Calculated properties

We ran MACE-MPA-0 (machine-learned potential) on LaTi2PdAu (I4mm) (remark: without LO-TO splitting) and found that its top zone-centre optical mode is 191 1/cm.
We ran DFT (r2SCAN) on Ag2SiSe3 (P21/c) (remark: without LO-TO splitting) and found that its top zone-centre optical mode is 461 1/cm.
We ran DFT (r2SCAN) on Zr2AgAuZn2 (P-6m2) (at 7.5 GPa) (remark: without LO-TO splitting) and found that its top zone-centre optical mode is 246 1/cm.
We ran SevenNet-0 (machine-learned potential) on Tl2SiSe3 (P-1) (-1.6% (001) biaxial strain) (remark: without LO-TO splitting) and found that its top zone-centre optical mode is 394 1/cm.
We ran DFT-PBEsol on AlFeO3 (Amm2) (remark: not the ground state; without LO-TO splitting) and found that its top zone-centre optical mode is 745 1/cm.
When RuCu3 (P-6m2) is calculated with DFT-PBEsol (remark: without LO-TO splitting), the top zone-centre optical mode is 257 1/cm.
We ran DFT-PBEsol on PbCdSn2Te4 (P2/m) (remark: without LO-TO splitting) and found that its top zone-centre optical mode is 118 1/cm.
We ran DFT-PBEsol on Heusler TiCo2Sn (Fm-3m) (remark: without LO-TO splitting) and found that its top zone-centre optical mode is 229 1/cm.
When ordered LiMg0.5Zn0.5Sb (P-4m2) is calculated with BLYP (remark: without LO-TO splitting), the top zone-centre optical mode is 328 1/cm.
We ran DFT-PBEsol on TiSiC2 (P63mc) (remark: without LO-TO splitting) and found that its top zone-centre optical mode is 793 1/cm.
When Ca3AuSn2 (P4/mmm) is calculated with DFT-PBEsol (remark: without LO-TO splitting), the top zone-centre optical mode is 191 1/cm.
When Ta2NiIrPt2Zn2 (C222) (+1.6% (001) biaxial strain) is calculated with DFT-PBEsol (remark: without LO-TO splitting), the top zone-centre optical mode is 226 1/cm.
We ran DFT (r2SCAN) on Al4SiC4 (P63mc) (+3% uniaxial strain along [1-100], other dimensions held) (remark: without LO-TO splitting) and found that its top zone-centre optical mode is 910 1/cm.
When Ga4AlN4As (I-4m2) is calculated with hybrid DFT (HSE06) (remark: without LO-TO splitting), the top zone-centre optical mode is 688 1/cm.
We ran r2SCAN+D3(BJ) on HfPtSSe3 (P3m1) (at 1.5 GPa) (remark: without LO-TO splitting) and found that its top zone-centre optical mode is 311 1/cm.
When PbSc2GeO6 (R3) (in the PbSc2SnO6 lattice) is calculated with DFT (r2SCAN) (remark: without LO-TO splitting), the top zone-centre optical mode is 635 1/cm.
We ran PET-MAD-S 1.6 (machine-learned potential) on SrCaNCl (R3m) (remark: without LO-TO splitting) and found that its top zone-centre optical mode is 404 1/cm.
When L12 TiIr3 (Pm-3m) (at 5 GPa) is calculated with hybrid DFT (HSE06) (remark: without LO-TO splitting), the top zone-centre optical mode is 215 1/cm.
We ran AM05 on LiCo2Si (Fm-3m) (in the LiRh2Si lattice) (remark: without LO-TO splitting) and found that its top zone-centre optical mode is 453 1/cm.
We ran PET-OMAD-S (machine-learned potential) on CaMgTe2 (R-3m) (remark: without LO-TO splitting) and found that its top zone-centre optical mode is 250 1/cm.
We ran DFT-PBEsol on Au2In3Sn (R3m) (remark: without LO-TO splitting) and found that its top zone-centre optical mode is 132 1/cm.
When Ga2AlB2P5 (R3m) is calculated with DFT-PBEsol (remark: without LO-TO splitting), the top zone-centre optical mode is 750 1/cm.
We ran PET-OMat-S (machine-learned potential) on BaIn2Ga2 (I4/mmm) (at 6 GPa) (remark: without LO-TO splitting) and found that its top zone-centre optical mode is 232 1/cm.
We ran DFT-PBEsol on CaCu2O4 (Pmna) (remark: without LO-TO splitting) and found that its top zone-centre optical mode is 693 1/cm.